Computed values

crystal & case & theory & remark & result \\
\hline
O vacancy near the amorphous HfO$_{2}$/amorphous InGaZn$_{4}$O$_{7}$ interface & z = 0.2 Å into a-HfO$_{2}$ (z = 0 at interface 1), bonding neighbors: 2 Hf, 1 Zn & HISS & one site in one model; one charge is only metastable; the defect moves or rebonds away from this site; includes a wider rearrangement of the stack; not converged with the cell's size; a lower structure may be missing; the same calculation in HSE06 missed its lab check & (+2/+1) charge transition level above the VBM of amorphous InGaZn$_{4}$O$_{7}$ 6.03 eV \\
O vacancy with added H and F near the interface of amorphous Al$_{2}$O$_{3}$ on amorphous InGaZn$_{4}$O$_{7}$ & depth in a-Al$_{2}$O$_{3}$ = 0.2 Å, relative to interface 1 & r2SCAN meta-GGA & one site in one model; a metastable level in HSE06; the same calculation in HSE06 missed its lab check & (+1/0) charge transition level above the VBM of amorphous InGaZn$_{4}$O$_{7}$ 0.18 eV \\